double perovskite Ca3O6Te, C_O, site 4e at 0.26 0.73 0.43, in the growth that favours it most by r2SCAN with HSE06 band edges => formation energy with Fermi level at valence band top (charge +4) -4.40 eV, formation energy with Fermi level at valence band top (charge +3) -1.84 eV
Bi2CaHfO6 in R3, Cr_Hf, in the growth that favours it most by r2SCAN with HSE06 band edges (remark: further charges may be stable) => formation energy with Fermi level at valence band top (charge +2) -2.21 eV, formation energy with Fermi level at valence band top (charge +1) -0.82 eV, formation energy with Fermi level at valence band top (charge 0) 0.66 eV, formation energy with Fermi level at valence band top (charge -1) 2.25 eV, formation energy with Fermi level at valence band top (charge -2) 6.14 eV, formation energy with Fermi level at valence band top (charge -3) 9.16 eV
Ag2Ta4O11 in R-3c, C on O's site, site 36f at 0.03 0.28 0.53, in equilibrium with the phases into which the crystal would decompose by r2SCAN with HSE06 band edges (remark: further charges may be stable) => formation energy with Fermi level at valence band top (charge +4) -0.73 eV, formation energy with Fermi level at valence band top (charge +3) 1.92 eV
CdF6Sn in R-3, Sb_Sn, in the growth that favours it most by r2SCAN with HSE06 band edges => formation energy with Fermi level at valence band top (charge 0) 1.06 eV
O6PbTi2 in C2/m, O_i, in equilibrium with the phases into which the crystal would decompose by r2SCAN with HSE06 band edges => formation energy with Fermi level at valence band top (charge +1) -0.13 eV
N3WY in P2_1/m, Y_W, in equilibrium with the phases into which the crystal would decompose by r2SCAN with HSE06 band edges => formation energy with Fermi level at valence band top (charge -2) 7.84 eV, formation energy with Fermi level at valence band top (charge -3) 9.07 eV
BaO8PdS2 in C2/m, Y_Ba, in the growth that favours it most by r2SCAN with HSE06 band edges (remark: further charges may be stable) => formation energy with Fermi level at valence band top (charge +1) -0.11 eV
tetragonal BaO3Ti, Cl_O, site 1b at 0.5 0.5 0.04, in the growth that favours it most by r2SCAN with HSE06 band edges (remark: further charges may be stable; By its imaginary polar vibration the perfect crystal would distort at 0 K, and these numbers are for the undistorted form) => formation energy with Fermi level at valence band top (charge +1) -1.01 eV
rutile MgF2 in P42/mnm, Sc on Mg's site, in the growth that favours it most by r2SCAN with HSE06 band edges => formation energy with Fermi level at valence band top (charge 0) 1.09 eV
AsCa8I4P3 in R-3m, Mn_Ca, site 18h at 0.16 0.84 0.6, in the growth that favours it most by r2SCAN+rVV10 with HSE06 band edges => formation energy with Fermi level at valence band top (charge +2) 0.49 eV, formation energy with Fermi level at valence band top (charge +1) 0.44 eV, formation energy with Fermi level at valence band top (charge 0) 0.78 eV
GaInO4Zn in Cmcm, In_Zn, in the growth that favours it most by r2SCAN with HSE06 band edges (remark: further charges may be stable) => formation energy with Fermi level at valence band top (charge +1) -2.21 eV, formation energy with Fermi level at valence band top (charge 0) 0.51 eV
Zn(NH3)CO3 in Pna2_1, S_N, in equilibrium with the phases into which the crystal would decompose by r2SCAN+rVV10 with HSE06 band edges => formation energy with Fermi level at valence band top (charge +1) -0.18 eV
Ca2MgO6W in P2_1/c, V_W, in the growth that favours it most by r2SCAN with HSE06 band edges => formation energy with Fermi level at valence band top (charge +4) 1.55 eV, formation energy with Fermi level at valence band top (charge +3) 2.35 eV, formation energy with Fermi level at valence band top (charge +2) 3.61 eV, formation energy with Fermi level at valence band top (charge +1) 6.01 eV, formation energy with Fermi level at valence band top (charge 0) 8.10 eV, formation energy with Fermi level at valence band top (charge -1) 10.57 eV
ordered MgTe0.25Se0.75 in R3m, Te_i, in the growth that favours it most by r2SCAN+rVV10 with HSE06 band edges (remark: further charges may be stable) => formation energy with Fermi level at valence band top (charge -2) 5.79 eV
alpha-quartz O2Si, Hf_Si, in the growth that favours it most by r2SCAN with HSE06 band edges => formation energy with Fermi level at valence band top (charge 0) 1.77 eV, formation energy with Fermi level at valence band top (charge -1) 9.54 eV, formation energy with Fermi level at valence band top (charge -2) 16.22 eV
SrAl4O7 in C2/c, Ti on Al's site, site 8f at 0.17 0.09 0.79, in the growth that favours it most by r2SCAN with HSE06 band edges => formation energy with Fermi level at valence band top (charge 0) 1.31 eV
ordered Zr0.5Ti0.5O2 in P2/c, Fe_Zr, in the growth that favours it most by r2SCAN with HSE06 band edges (remark: further charges may be stable) => formation energy with Fermi level at valence band top (charge +4) -2.29 eV, formation energy with Fermi level at valence band top (charge +3) -1.52 eV, formation energy with Fermi level at valence band top (charge +2) 0.03 eV, formation energy with Fermi level at valence band top (charge +1) 0.78 eV
La2Zn2O5 in Pnma, interstitial La, in the growth that favours it most by r2SCAN with HSE06 band edges (remark: further charges may be stable) => formation energy with Fermi level at valence band top (charge +3) -0.89 eV
Hf2MgO5 in Cmcm, N_O, site 8f at 0 0.31 0.07, in the growth that favours it most by r2SCAN with HSE06 band edges => formation energy with Fermi level at valence band top (charge +2) -0.16 eV, formation energy with Fermi level at valence band top (charge 0) 2.46 eV, formation energy with Fermi level at valence band top (charge -1) 4.53 eV
Pb5ZrTi4O15 in Cmm2, Nb on Ti's site, site 4e at 0 0.1 0.45, in the growth that favours it most by r2SCAN with HSE06 band edges (remark: further charges may be stable) => formation energy with Fermi level at valence band top (charge +1) -1.82 eV
BaO6Ta2 in P-31m, La_Ba, in the growth that favours it most by r2SCAN with HSE06 band edges => formation energy with Fermi level at valence band top (charge +1) -3.42 eV, formation energy with Fermi level at valence band top (charge 0) 1.17 eV, formation energy with Fermi level at valence band top (charge -1) 6.22 eV
BaO3Sn2 in C2/c, La_Ba, in the growth that favours it most by r2SCAN with HSE06 band edges (remark: further charges may be stable) => formation energy with Fermi level at valence band top (charge +1) -0.27 eV, formation energy with Fermi level at valence band top (charge 0) 1.35 eV
F6LiSb in R-3, Si_Sb, in the growth that favours it most by r2SCAN with HSE06 band edges => formation energy with Fermi level at valence band top (charge -1) 4.66 eV
As2O6Sr in P-31m, W_As, in the growth that favours it most by r2SCAN with HSE06 band edges (remark: further charges may be stable) => formation energy with Fermi level at valence band top (charge +1) -2.01 eV, formation energy with Fermi level at valence band top (charge 0) 1.70 eV
B6Ba6O18SrZr in R-3, Al_Zr, in the growth that favours it most by r2SCAN with HSE06 band edges (remark: further charges may be stable) => formation energy with Fermi level at valence band top (charge 0) 0.48 eV
ordered Hf0.875Zr0.125O2 in P1, Nb_Zr, in the growth that favours it most by r2SCAN with HSE06 band edges => formation energy with Fermi level at valence band top (charge +1) -3.40 eV, formation energy with Fermi level at valence band top (charge 0) 0.55 eV, formation energy with Fermi level at valence band top (charge -1) 4.92 eV
AlBBaF2O3 in P-62c, La_Ba, in the growth that favours it most by r2SCAN with HSE06 band edges (remark: further charges may be stable) => formation energy with Fermi level at valence band top (charge +1) -3.99 eV, formation energy with Fermi level at valence band top (charge 0) 3.20 eV, formation energy with Fermi level at valence band top (charge -1) 10.27 eV, formation energy with Fermi level at valence band top (charge -2) 18.15 eV, formation energy with Fermi level at valence band top (charge -3) 25.95 eV
alpha-V2O5 in Pmmn, S on O's site, site 4e at 0.25 0.1 0.49, in the growth that favours it most by r2SCAN+rVV10 with HSE06 band edges (remark: further charges may be stable) => formation energy with Fermi level at valence band top (charge +2) -0.18 eV
La2ZnPtO6 in P21/c, Pt on Zn's site, in the growth that favours it most by r2SCAN with HSE06 band edges (remark: further charges may be stable) => formation energy with Fermi level at valence band top (charge +1) 0.04 eV
MgO in Fm-3m, B_Mg, in the growth that favours it most by r2SCAN with HSE06 band edges => formation energy with Fermi level at valence band top (charge +1) -0.94 eV
rhombohedral GeTe, Mn_Ge, in the growth that favours it most by r2SCAN+rVV10 with HSE06 band edges => formation energy with Fermi level at valence band top (charge 0) 0.38 eV, formation energy with Fermi level at valence band top (charge -1) 1.37 eV
alpha-Al2O3, Hf_Al, in the growth that favours it most by r2SCAN with HSE06 band edges => formation energy with Fermi level at valence band top (charge +1) -2.85 eV, formation energy with Fermi level at valence band top (charge 0) 3.97 eV, formation energy with Fermi level at valence band top (charge -1) 11.58 eV, formation energy with Fermi level at valence band top (charge -2) 19.64 eV, formation energy with Fermi level at valence band top (charge -3) 27.79 eV